Within DFT-HSE06, LiNbO3-type ZnSnO3 [R3c] (+2.4% uniaxial strain along [1-100]) is found to have an effective mass of electrons of 0.23 m_0.